- TiTaGe2As2 [P4mm]: r2SCAN density of states within about 0.4 eV of the Fermi level 0.269 states/eV per atom, highest zone-centre vibration of the computed cell 303.3 cm⁻¹
- CoPd2Al3 [P-3m1]: r2SCAN density of states within about 0.4 eV of the Fermi level 0.531 states/eV per atom, shear modulus (Hill average) 47.51 GPa, Young's modulus (Hill average) 130.9 GPa, highest zone-centre vibration of the computed cell 326.2 cm⁻¹, energy of mixing from PdAl and CoAl in the Pm-3m structure 83.22 meV/atom, Poisson's ratio (Hill average) 0.377
- HfTaMn2 [P4/mmm]: r²SCAN-L density of states within about 0.4 eV of the Fermi level 0.850 states/eV per atom, spin polarisation near the Fermi level -35.52 %, largest spin moment on one atom 0.424 μB
- In3GaNAs3 [Cm]: PBEsol density of states within about 0.4 eV of the Fermi level 0.150 states/eV per atom, highest zone-centre vibration of the computed cell 487.6 cm⁻¹